Calculated properties

AlB5N6 in Cm, neutral O interstitial, 36-atom cell; DFT-HSE06; calculated largest E$_g$ near the Fermi energy: 3.461 eV; calculated energy gap between occupied and unoccupied states: 3.461 eV
zinc metasilicate in P$\bar{1}$; HSE06@PBE; calculated largest E$_g$ near the Fermi energy: 5.111 eV; calculated energy gap between occupied and unoccupied states: 5.111 eV
spinel zinc gallium oxide, v$_\text{Zn}^{0}$, 28-atom supercell; PBEsol+D3; calculated largest E$_g$ near the Fermi energy: 2.396 eV; calculated energy gap between occupied and unoccupied states: 0.000 eV
BiSb$_3$Se$_3$Te$_3$ in Cm; PBE+D3(BJ); calculated largest E$_g$ near the Fermi energy: 0.229 eV; calculated energy gap between occupied and unoccupied states: 0.229 eV
Sc$_2$InAlN$_4$ in R$\bar{3}$m, Sc$_\text{In}^{0}$, 32-atom supercell; DFT-HSE06; calculated largest E$_g$ near the Fermi energy: 2.333 eV; calculated energy gap between occupied and unoccupied states: 2.333 eV
SnGeHf2O8 in Cmm2, neutral Hf vacancy (site 2 of 2), 24-atom cell; r²SCAN+rVV10; calculated largest E$_g$ near the Fermi energy: 1.768 eV; calculated energy gap between occupied and unoccupied states: 0.000 eV
SiGe$_5$N$_8$ in Pm; DFT-PBEsol; calculated largest E$_g$ near the Fermi energy: 2.228 eV; calculated energy gap between occupied and unoccupied states: 2.228 eV
HfSTe, V substituting for Hf in a sheet, under +2% of biaxial strain in its plane, 25% V; DFT-PBE (remark: doubtful: the moment doesn't fit the electron count, so bands are partly filled on this k-mesh); calculated largest E$_g$ near the Fermi energy: 0.212 eV; calculated energy gap between occupied and unoccupied states: 0.000 eV